DFT results

According to transition-state theory on optB88-vdW//r2SCAN+rVV10, the reaction Ru(tmm)(CO)3 → Ru(tmm)(CO)2* + CO (Ru(tmm)(CO)3 = tricarbonyl(trimethylenemethane)ruthenium) at a full inhibitor layer of butylphosphonic acid (bound by BuPO3H2 + OH* → PC4H10O3* + H2O; 3.8 per nm²) on disordered RuO2 layer on Ru(0001), with 3.8 OH per nm² (a model of ruthenium's native oxide) (1.57 nm² cell, gas at 10 Pa) (remark: not checked against measurements; from a constrained structure, not a true saddle; its electronic state is in doubt; one patch of a glass that a learned potential made; the final products' energy is unknown; with estimated vibrations) has a log10 of the net rate per site in s⁻¹, ignoring competing reactions (150 °C) of -41.8, a log10 of the net rate per site in s⁻¹, ignoring competing reactions (250 °C) of -34.0 and a log10 of the net rate per site in s⁻¹, ignoring competing reactions (350 °C) of -28.7.
According to transition-state theory on r2SCAN+rVV10, the reaction Mo(CO)6 → Mo(CO)5* + CO* at a full inhibitor layer of hexafluoroacetylacetone (enol) (bound by Hhfac → C5HO2F6* + ½ H2; 2.8 per nm²) on bare TiN(100) slab (1.78 nm² supercell, gas pressure 10 Pa) (remark: not checked against measurements; from a constrained structure, not a true saddle; its electronic state is in doubt; the final products' energy is unknown; with estimated vibrations) has a log10 of the net rate per site in s⁻¹, ignoring competing reactions (150 °C) of -53.0, a log10 of the net rate per site in s⁻¹, ignoring competing reactions (250 °C) of -43.3 and a log10 of the net rate per site in s⁻¹, ignoring competing reactions (350 °C) of -36.6.
At the transition-state theory on rev-vdW-DF2//r2SCAN+rVV10 level, the reaction Ru(EtCp)2 → C14H17Ru* + H* (by C-H scission; Ru(EtCp)2 = bis(ethylcyclopentadienyl)ruthenium) at a full inhibitor layer of bis(dimethylamino)dimethylsilane (bound by SiMe2(NMe2)2 + H* → SiC4H12N* + C2H7N; 2.0 per nm²), less one molecule per cell, on amorphous MoO3 with an OH density of 4.1 nm⁻², as a model of native Mo oxide (1.46 nm² supercell, gas pressure 10 Pa) (remark: not checked against measurements; from a constrained structure, not a true saddle; one patch of a glass that a learned potential made; the adsorbed precursor is ionized, so this holds only at about one per cell; the product can fall back, so it assumes a further step that takes 1 s; with estimated vibrations) shows a log10 of the net rate per site in s⁻¹, ignoring competing reactions (150 °C) of -12.5, a log10 of the net rate per site in s⁻¹, ignoring competing reactions (250 °C) of -12.8 and a log10 of the net rate per site in s⁻¹, ignoring competing reactions (350 °C) of -13.0.
At the transition-state theory on rev-vdW-DF2//r2SCAN+rVV10 level, the reaction CCTBA → Co2(CO)5(C6H10)* + CO* (CCTBA = dicobalt hexacarbonyl tert-butylacetylene) at a full inhibitor layer of aniline (bound by aniline → C6H6N* + ½ H2; 1.9 per nm²) on clean Ru(0001) (1.57 nm² supercell, gas pressure 10 Pa) (remark: not checked against measurements; from a constrained structure, not a true saddle; other bonds change too; the top may be a constrained point on the way into the layer; with estimated vibrations) shows a log10 of the net rate per site in s⁻¹, ignoring competing reactions (150 °C) of 4.1, a log10 of the net rate per site in s⁻¹, ignoring competing reactions (250 °C) of 3.0 and a log10 of the net rate per site in s⁻¹, ignoring competing reactions (350 °C) of 1.7.
According to transition-state theory on optB88-vdW//r2SCAN+rVV10, the reaction Zr(NMe2)4 → Zr(NMe2)3* + NMe2* (Zr(NMe2)4 = tetrakis(dimethylamido)zirconium) at a full inhibitor layer of butanethiol (bound by BuSH + OH* → C4H9S* + H2O; 3.0 per nm²), less one molecule per cell, on hydroxylated monoclinic ZrO2(-111), with 4.5 bridging OH per nm² (1.33 nm² cell, gas at 10 Pa) (remark: not checked against measurements; a lower path may exist; from a constrained structure, not a true saddle; in the adsorbed product the ligand only bridges to the surface; the product can fall back, so it assumes a further step that takes 1 s; the rate leaves out the wait in a deeper state, so may be far too fast; the top may be a constrained point on the way into the layer; the top of the way in, as none of the reaction's own was located; with estimated vibrations) has a log10 of the net rate per site in s⁻¹, ignoring competing reactions (150 °C) of 1.3, a log10 of the net rate per site in s⁻¹, ignoring competing reactions (250 °C) of -2.9 and a log10 of the net rate per site in s⁻¹, ignoring competing reactions (350 °C) of -5.9.
According to transition-state theory on ωB97M-V//r2SCAN+rVV10, the reaction [C6H6N]* + GaMe3 → Me* + [C6H6N]GaMe2 (GaMe3 = trimethylgallium) at a full inhibitor layer of aniline (bound by aniline + OH* → C6H6N* + H2O; 4.2 per nm²) on amorphous HfO2 with 6.7 OH per nm² (1.19 nm² cell, gas at 10 Pa) (remark: not checked against measurements; from a constrained structure, not a true saddle; one patch of a glass that a learned potential made; with estimated vibrations) has a log10 of the net rate per site in s⁻¹, ignoring competing reactions (150 °C) of -16.8, a log10 of the net rate per site in s⁻¹, ignoring competing reactions (250 °C) of -14.4 and a log10 of the net rate per site in s⁻¹, ignoring competing reactions (350 °C) of -12.7.
According to transition-state theory on r2SCAN+rVV10, the reaction Mo(C6H6)(C6H6·H)* + H2 → Mo(C6H6·H)(H2)* + C6H6 (with the co-reactant's H-H bond parted) on amorphous Ta2O5 with 4.7 OH per nm², carrying the product of O-H* + Mo(C6H6)2 → O-Mo(C6H6)(C6H6·H)* (1.27 nm² cell, gas at 10 Pa) (remark: not checked against measurements; a lower path may exist; from a constrained structure, not a true saddle; one patch of a glass that a learned potential made; the slab has a lower form; with estimated vibrations) has a log10 of the net rate per site in s⁻¹, ignoring competing reactions (150 °C) of -8.2, a log10 of the net rate per site in s⁻¹, ignoring competing reactions (250 °C) of -5.9, a log10 of the net rate per site in s⁻¹, ignoring competing reactions (350 °C) of -4.3 and a log10 of the net rate per site in s⁻¹, ignoring competing reactions (450 °C) of -3.1.
According to transition-state theory on r2SCAN+rVV10, the reaction O-[C4H11Si]* + MoO2Cl2 → O-MoOCl2(O[C4H11Si])* at a full inhibitor layer of butylsilane (bound by SiH3(nBu) + H* → SiC4H11* + H2; 2.7 per nm²) on a-Al2O3 with a surface OH coverage of 7.2 per nm² (1.11 nm² supercell, gas pressure 10 Pa) (remark: not checked against measurements; from a constrained structure, not a true saddle; one patch of a glass that a learned potential made; the product can fall back, so it assumes a further step that takes 1 s; the slab has a lower form; with estimated vibrations) has a log10 of the net rate per site in s⁻¹, ignoring competing reactions (250 °C) of -3.9, a log10 of the net rate per site in s⁻¹, ignoring competing reactions (400 °C) of -6.2 and a log10 of the net rate per site in s⁻¹, ignoring competing reactions (550 °C) of -7.7.
According to transition-state theory on rev-vdW-DF2//r2SCAN+rVV10, the reaction MoCl5 → MoCl4* + Cl* on Co(0001), with a full layer of H in fcc hollows (0.84 nm² cell, gas at 10 Pa) (remark: this method missed its lab check on sticking probabilities; a product has no bond to the surface, and might desorb; a structure isn't fully relaxed; another reaction may be faster; the adsorbed molecule has a nearly broken bond; the product can fall back, so it assumes a further step that takes 1 s; the saddle may be that of another motion) has a log10 of the net rate per site in s⁻¹, ignoring competing reactions (150 °C) of -14.5, a log10 of the net rate per site in s⁻¹, ignoring competing reactions (250 °C) of -14.0, a log10 of the net rate per site in s⁻¹, ignoring competing reactions (350 °C) of -13.6 and a log10 of the net rate per site in s⁻¹, ignoring competing reactions (450 °C) of -13.3.
At the transition-state theory on r2SCAN+rVV10 level, the reaction Ru(cymene)(C6H7)* + H2 → Ru(C6H7)(H2)* + cymene (with the co-reactant's H-H bond parted) on Cu2O(100) with 5.6 bridging OH per nm² (a model of copper's native oxide), carrying the product of Ru(cymene)(chd) → C16H21Ru* + H* (by C-H scission, and then H2O leaves to the gas, taking the surface's OH with it) (1.43 nm² supercell, gas pressure 10 Pa) (remark: not checked against measurements; a lower path may exist; crowded by its periodic images; from a constrained structure, not a true saddle; the precursor's own reaction is doubtful; with estimated vibrations) shows a log10 of the net rate per site in s⁻¹, ignoring competing reactions (150 °C) of -15.2, a log10 of the net rate per site in s⁻¹, ignoring competing reactions (250 °C) of -11.5, a log10 of the net rate per site in s⁻¹, ignoring competing reactions (350 °C) of -9.0 and a log10 of the net rate per site in s⁻¹, ignoring competing reactions (450 °C) of -7.2.
At the transition-state theory on rev-vdW-DF2//r2SCAN+rVV10 level, the reaction SnCl4 → SnCl3* + Cl* on Si(100)-(2×1), with one H on each dimer atom (1.18 nm² cell, gas at 10 Pa) (remark: this method missed its lab check on sticking probabilities; an approximate top, which may be no true saddle; the product can fall back, so it assumes a further step that takes 1 s; with estimated vibrations) shows a log10 of the net rate per site in s⁻¹, ignoring competing reactions (150 °C) of -9.2, a log10 of the net rate per site in s⁻¹, ignoring competing reactions (250 °C) of -7.3, a log10 of the net rate per site in s⁻¹, ignoring competing reactions (350 °C) of -6.3 and a log10 of the net rate per site in s⁻¹, ignoring competing reactions (450 °C) of -6.9.
At the transition-state theory on optB88-vdW//r2SCAN+rVV10 level, the reaction [C9H21NO3Si]H* + Ru(EtCp)2 → [C9H21NO3Si]Ru(EtCp)* + EtCpH (Ru(EtCp)2 = bis(ethylcyclopentadienyl)ruthenium) at a full inhibitor layer of (3-aminopropyl)triethoxysilane (bound by APTES → SiC9H22NO3* + H*; 1.7 per nm²), less one molecule per cell, on NH2/NH-terminated amorphous Si3N4 (4.3 NH2/nm², 4.3 NH/nm²) (1.16 nm² supercell, gas pressure 10 Pa) (remark: not checked against measurements; its edge-sharing tetrahedra may be unusually reactive; one patch of a glass that a learned potential made; the slab has a lower form; with estimated vibrations) shows a log10 of the net rate per site in s⁻¹, ignoring competing reactions (150 °C) of -24.2, a log10 of the net rate per site in s⁻¹, ignoring competing reactions (250 °C) of -17.7 and a log10 of the net rate per site in s⁻¹, ignoring competing reactions (350 °C) of -14.9.
At the transition-state theory on HSE06-D3(BJ)//r2SCAN+rVV10 level, the reaction [C2H3O2]* + Ru(acac)3 → acac* + [C2H3O2]Ru(acac)2 (Ru(acac)3 = tris(acetylacetonato)ruthenium) at a full inhibitor layer of acetic acid (bound by AcOH + OH* → C2H3O2* + H2O; 3.4 per nm²), less one molecule per cell, on amorphous SiO2 with 4.1 OH per nm² (1.45 nm² cell, gas at 10 Pa) (remark: not checked against measurements; crowded by its periodic images; one patch of a glass that a learned potential made; the slab has a lower form; with estimated vibrations) shows a log10 of the net rate per site in s⁻¹, ignoring competing reactions (150 °C) of -19.5, a log10 of the net rate per site in s⁻¹, ignoring competing reactions (250 °C) of -16.8 and a log10 of the net rate per site in s⁻¹, ignoring competing reactions (350 °C) of -14.9.
At the transition-state theory on rev-vdW-DF2//r2SCAN+rVV10 level, the reaction AlHMe2 → AlHMe* + Me* (AlHMe2 = hydridodimethylaluminium) at a full inhibitor layer of aniline (bound by aniline → C6H6N* + ½ H2; 5.4 per nm²) on clean Cu(111) (1.48 nm² supercell, gas pressure 10 Pa) (remark: not checked against measurements; an inhibitor lifts off the surface, over an unknown barrier; from a constrained structure, not a true saddle; includes a rearrangement of the surface; other bonds change too; the inhibitors move aside, over an unknown barrier; the product can fall back, so it assumes a further step that takes 1 s; the top may be a constrained point on the way into the layer; with estimated vibrations) shows a log10 of the net rate per site in s⁻¹, ignoring competing reactions (150 °C) of -6.7, a log10 of the net rate per site in s⁻¹, ignoring competing reactions (250 °C) of -7.7 and a log10 of the net rate per site in s⁻¹, ignoring competing reactions (350 °C) of -8.4.
According to transition-state theory on optB88-vdW//r2SCAN+rVV10, the reaction Hf(NMe2)4 → C8H23HfN4* + H* (by C-H scission, on the surface's metal atoms; Hf(NMe2)4 = tetrakis(dimethylamido)hafnium) at a full inhibitor layer of aniline (bound by aniline → C6H6N* + ½ H2; 3.5 per nm²) on W(110)-(2×1)-O (0.5 ML, threefold hollow sites) (1.70 nm² supercell, gas pressure 10 Pa) (remark: not checked against measurements; a product has no bond to the surface, and might desorb; assumes that the H is carried off; with estimated vibrations) has a log10 of the net rate per site in s⁻¹, ignoring competing reactions (150 °C) of -19.1, a log10 of the net rate per site in s⁻¹, ignoring competing reactions (250 °C) of -16.9 and a log10 of the net rate per site in s⁻¹, ignoring competing reactions (350 °C) of -15.3.
At the transition-state theory on r2SCAN+rVV10 level, the reaction GeCl4 → GeCl3* + Cl* on Si0.5Ge0.5(100)(2×1) at 1 ML H coverage (one H on each dimer atom) (1.22 nm² supercell, gas pressure 10 Pa) (remark: this method missed its lab check on sticking probabilities; one random arrangement of the alloy; other bonds change too; with estimated vibrations) shows a log10 of the net rate per site in s⁻¹, ignoring competing reactions (150 °C) of -14.8, a log10 of the net rate per site in s⁻¹, ignoring competing reactions (250 °C) of -11.9, a log10 of the net rate per site in s⁻¹, ignoring competing reactions (350 °C) of -9.9 and a log10 of the net rate per site in s⁻¹, ignoring competing reactions (450 °C) of -8.6.
At the transition-state theory on rev-vdW-DF2//r2SCAN+rVV10 level, the reaction HfCpCl3 → Hf(C5H5)Cl2* + Cl* (HfCpCl3 = trichloro(cyclopentadienyl)hafnium) on bare TaN(100) (cubic, distorted) (1.54 nm² supercell, gas pressure 10 Pa) (remark: this method missed its lab check on sticking probabilities; a structure isn't fully relaxed; its electronic state is in doubt; the ideal slab's distortion is peculiar to this cell; the product can fall back, so it assumes a further step that takes 1 s) shows a log10 of the net rate per site in s⁻¹, ignoring competing reactions (150 °C) of -1.0, a log10 of the net rate per site in s⁻¹, ignoring competing reactions (250 °C) of -0.6, a log10 of the net rate per site in s⁻¹, ignoring competing reactions (350 °C) of -0.4 and a log10 of the net rate per site in s⁻¹, ignoring competing reactions (450 °C) of -0.3.
At the transition-state theory on HSE06-D3(BJ)//r2SCAN+rVV10 level, the reaction MoO2(acac)* + H2 → MoHO(OH)(acac)* on amorphous TiO2 with adsorbed O-MoO2(acac)* (OH density 4.1 per nm²) from the reaction of MoO2(acac)2 with O-H* that releases acetylacetone (1.46 nm² supercell, gas pressure 10 Pa) (remark: not checked against measurements; one patch of a glass that a learned potential made; the precursor's own reaction is doubtful; the product can fall back, so it assumes a further step that takes 1 s; with estimated vibrations) shows a log10 of the net rate per site in s⁻¹, ignoring competing reactions (150 °C) of -20.5, a log10 of the net rate per site in s⁻¹, ignoring competing reactions (250 °C) of -18.7, a log10 of the net rate per site in s⁻¹, ignoring competing reactions (350 °C) of -17.4 and a log10 of the net rate per site in s⁻¹, ignoring competing reactions (450 °C) of -16.6.
According to transition-state theory on optB88-vdW//r2SCAN+rVV10, the reaction Hf(NEtMe)4 → Hf(NEtMe)3* + NEtMe* (with further changes of bonds; Hf(NEtMe)4 = tetrakis(ethylmethylamido)hafnium) on hydroxylated wurtzite ZnO(0001), with 5.6 bridging OH per nm² (1.08 nm² cell, gas at 10 Pa) (remark: r2SCAN+rVV10 missed its lab check on sticking probabilities; crowded by its periodic images; includes a rearrangement of the surface; other bonds change too; the polar slab has an unscreened field) has a log10 of the net rate per site in s⁻¹, ignoring competing reactions (150 °C) of 4.1, a log10 of the net rate per site in s⁻¹, ignoring competing reactions (250 °C) of 4.0, a log10 of the net rate per site in s⁻¹, ignoring competing reactions (350 °C) of 4.0 and a log10 of the net rate per site in s⁻¹, ignoring competing reactions (450 °C) of 3.9.
At the transition-state theory on r2SCAN+rVV10 level, the reaction RuCp2 → C10H9Ru* + H* (by C-H scission; RuCp2 = bis(cyclopentadienyl)ruthenium) on bare WC(0001), ending in W (0.88 nm² cell, gas at 10 Pa) (remark: this method missed its lab check on sticking probabilities; a lower, reacted state exists; the adsorbed molecule has a nearly broken bond; the saddle may be that of another motion) shows a log10 of the net rate per site in s⁻¹, ignoring competing reactions (150 °C) of 4.2, a log10 of the net rate per site in s⁻¹, ignoring competing reactions (250 °C) of 4.2, a log10 of the net rate per site in s⁻¹, ignoring competing reactions (350 °C) of 4.1 and a log10 of the net rate per site in s⁻¹, ignoring competing reactions (450 °C) of 4.1.
According to transition-state theory on r2SCAN+rVV10, the reaction MoO2Cl2 → MoO2Cl2* (between the inhibitors) at a full inhibitor layer of CF3C2H4SH (bound by CF3C2H4SH → C3H4SF3* + ½ H2; 5.9 per nm²), less one molecule per cell, on bare Mo(110) (1.54 nm² cell, gas at 10 Pa) (remark: not checked against measurements; from a constrained structure, not a true saddle; the reference layer relaxed to a lower form; the top may be a constrained point on the way into the layer; with estimated vibrations) has a log10 of the net rate per site in s⁻¹, ignoring competing reactions (250 °C) of -2.6, a log10 of the net rate per site in s⁻¹, ignoring competing reactions (400 °C) of -2.1 and a log10 of the net rate per site in s⁻¹, ignoring competing reactions (550 °C) of -1.8.
At the transition-state theory on optB88-vdW//r2SCAN+rVV10 level, the reaction O-H* + RuCp2 → O-Ru(C5H5)* + CpH (RuCp2 = bis(cyclopentadienyl)ruthenium) on amorphous Si2N2O with 1.7 NH2, 3.4 OH and 3.4 NH per nm² (1.18 nm² cell, gas at 10 Pa) (remark: r2SCAN+rVV10 missed its lab check on sticking probabilities; its edge-sharing tetrahedra may be unusually reactive; one patch of a glass that a learned potential made; the product can fall back, so it assumes a further step that takes 1 s; the slab has a lower form) shows a log10 of the net rate per site in s⁻¹, ignoring competing reactions (150 °C) of -18.1, a log10 of the net rate per site in s⁻¹, ignoring competing reactions (250 °C) of -13.7, a log10 of the net rate per site in s⁻¹, ignoring competing reactions (350 °C) of -10.8 and a log10 of the net rate per site in s⁻¹, ignoring competing reactions (450 °C) of -8.9.
At the transition-state theory on optB88-vdW//r2SCAN+rVV10 level, the reaction Ru(EtCp)2 → C14H17Ru* + H* (by C-H scission; Ru(EtCp)2 = bis(ethylcyclopentadienyl)ruthenium) on clean Ta(110) (1.23 nm² supercell, gas pressure 10 Pa) (remark: r2SCAN+rVV10 missed its lab check on sticking probabilities; assumes that the H is carried off; the adsorbed molecule has a nearly broken bond; with estimated vibrations) shows a log10 of the net rate per site in s⁻¹, ignoring competing reactions (150 °C) of 3.2, a log10 of the net rate per site in s⁻¹, ignoring competing reactions (250 °C) of 4.1, a log10 of the net rate per site in s⁻¹, ignoring competing reactions (350 °C) of 4.1 and a log10 of the net rate per site in s⁻¹, ignoring competing reactions (450 °C) of 4.1.
According to transition-state theory on optB88-vdW//r2SCAN+rVV10, the reaction MoCl5 → MoCl4* + Cl* at a full inhibitor layer of aniline (bound by aniline → aniline*; 1.3 per nm²) on bare Ir(111) (1.59 nm² cell, gas at 10 Pa) (remark: not checked against measurements; with estimated vibrations) has a log10 of the net rate per site in s⁻¹, ignoring competing reactions (250 °C) of 4.1, a log10 of the net rate per site in s⁻¹, ignoring competing reactions (400 °C) of 4.1 and a log10 of the net rate per site in s⁻¹, ignoring competing reactions (550 °C) of 4.0.